First-principles data

| compound | system | theory | remark | result |
|---|---|---|---|---|
| clean NiSi(010) (Pnma setting, b the shortest axis) | Si atom (in SiH2; bonded to 2 H, and to 2 Ni of the surface; one of 2 alike) of reacted Si2H6 (split into H4Si2 (on Ni) and 2 × H (on Si)), surface coverage 0.89 nm⁻² | r2SCAN+rVV10 | the thin slab distorts; the surface is metastable, as it has a lower form; other products may be lower | d_Si-H 1.49 angstrom; minimum adsorbate–substrate bond length d(Si–Ni) 2.26 angstrom; d_max(Si–Ni_surf) 2.34 angstrom; height z (z = 0 at the top heavy atom of the adsorbate-free surface) 2.0 angstrom |
| Mo(110) with half a monolayer of O adsorbed at three-fold hollows in a (2×1) pattern | Si atom (in H6NSi3; bonded to 2 H and N, and to Mo of the surface) of reacted trisilylamine (split into H6NSi3 (on Mo and O) and 3 × H (on Mo)), surface coverage 0.89 nm⁻² | r2SCAN+rVV10 | other products may be lower | d_Si-H 1.49 angstrom; d_Si-N 1.80 angstrom; Si(adsorbate)-Mo(surface) bond distance 2.64 angstrom; height z (z = 0 at the top heavy atom of the adsorbate-free surface) 1.4 angstrom |
| Si(100)-(2×1), with one H on each dimer atom | surface Si atom (bonded to H and 2 Si, and to O of the adsorbate; level with the adsorbate-free surface's top heavy atom) beside reacted AlMe2(OiPr) (inserted into a surface Si-Si bond), coverage 0.85 per nm² | r2SCAN+rVV10 | other products may be lower | d_Si-H 1.49 angstrom; Si-Si bond distance 2.35 angstrom; surface–adsorbate Si–O bond length 1.72 angstrom |
| bare CoSi2(111), ending in a Si-Co-Si trilayer | surface Si atom (bonded to H, 3 Co and 2 Si; level with the adsorbate-free surface's top heavy atom) beside reacted H2 (split into 2 × H (on Co and Si)), coverage 0.91 per nm² | r2SCAN+rVV10 | other products may be lower | d_Si-H 1.68 angstrom; shortest Si–Co bond length 2.21 angstrom; d_max(Si–Co) 2.31 angstrom; shortest Si–Si bond length 2.58 angstrom; d_max(Si–Si) 2.62 angstrom |
| dried a-SiO2 with strained, exposed Si atoms and 1.4 free OH groups per nm² | surface Si atom (bonded to H and 3 O; 1.4 Å below the adsorbate-free surface's top heavy atom) beside reacted SiH2I2 (split into HI2Si (on O) and H (on Si)), surface coverage 0.69 nm⁻² | r2SCAN+rVV10 | one small patch, and a learned potential made the glass; the surface is metastable, as it has a lower form; other products may be lower | d_Si-H 1.47 angstrom; shortest Si–O bond length 1.62 angstrom; d_max(Si–O) 1.64 angstrom |